Computed values

rev-vdW-DF2 run on amorphous SiO2 with 4.1 Si-CH3 per nm², band of the umbrella of CH3 bonded to Si (6 modes per cell), lateral cell size 1.5 nm² (remark: not checked against measurements; one small patch, and a learned potential made the glass) finished: out-of-plane IR intensity per cell = 51 km/mol
GGA-PBEsol run on NH2/NH-terminated β-Si3N4(0001) (6.0 NH2 nm⁻², 6.0 NH nm⁻²), band of the C-H stretch of CH3 bonded to N (the highest in wavenumber of 3 such; one mode per cell) at the reacting site after the step N-H* + SiMe2(NMe2)2 → N-SiMe(NMe2)2* + CH4, lateral cell size 1.5 nm² (remark: not checked against measurements; the product may have lower forms; rough, from few k-points) finished: infrared band strength per cell, summed over the two in-plane axes = 0.5 km/mol
r2SCAN+rVV10 run on otherwise hydrogen-saturated 2×1 silicon (001) surface, band of the rock of GeH3 bonded to Ge (2 modes per cell) at the reacting site after the step GeH4(g) → GeH3* + H* (at the two atoms of one dimer (bare Ge and bare Ge)), lateral cell size 2.4 nm² (remark: not checked against measurements; this method's intensities are noisy on Si and Ge, and weak ones by twofold or more; the product may have lower forms) finished: out-of-plane IR intensity per cell = 1.5 km/mol
r2SCAN+rVV10 run on hydroxyl-covered (0001) face of alpha-Al2O3 with 15.3 bridged OH groups/nm², band of the antisymmetric C-H stretch of CH3 bonded to C (4 modes per cell) at the reacting site after the step O-H* + Hf(MeCp)2Me(OMe) → O-Hf(MeCp)2(OMe)* + CH4, lateral cell size 1.4 nm² (remark: not checked against measurements; the product may have lower forms) finished: out-of-plane IR intensity per cell = 30 km/mol
GGA-PBEsol run on AlN(10-10), with one NH2 on each top Al and one H on each top N, band of the umbrella of CH3 bonded to Si (3 modes per cell) at the reacting site after the step N-H* + SiMe3(NMe2) → N-SiMe3* + HNMe2, 0.9 nm² cell (remark: not checked against measurements; the product may have lower forms) finished: out-of-plane IR intensity per cell = 19 km/mol